Simulation summary

As measured, Al1 O4 P1 (phase not stated) has an optical gap of 8.1 eV. HSE06 predicts that Al1 O4 P1 [I4/m] has a calculated band-gap energy of 4.10 eV.
Experiment gives AgInSe2 (chalcopyrite, I-42d) a bulk modulus of 42 GPa. r2SCAN+rVV10 predicts that orthorhombic AgInSe2 has a bulk modulus K of 53 GPa.
r²SCAN gives FeNiSi [P63/mmc] a magnetization M of 0.00 μB/atom.
r²SCAN predicts that Cu1 Ni1 W2 [P-3] has a V/N of 13.5 Å3/atom.
Experiment gives As2S3 (phase not stated) a smallest direct gap of 2.9 eV (single crystal, 10 K, strong direct-transition edge, optical absorption). HSE06 predicts that orpiment (As2S3) [P21/c] has a calculated smallest valence-to-conduction band separation at the same k-point of 2.94 eV.
r2SCAN+rVV10 gives Bi5 Ge4 Hf1 [P1] a magnetization M of 0.00 μB/atom.
r²SCAN predicts that Os3 Zn1 Zr2 [P63/mmc] has a D_calc of 13.66 g/cm³, an E_compound − E_competing phases of 115 meV per atom, an E_coh of 6.54 eV per atom and a D(EF) of 0.73 per eV per atom.
r²SCAN gives O7 S1 Sr1 Ta1 [P-1] a V/N of 13.7 Å3/atom.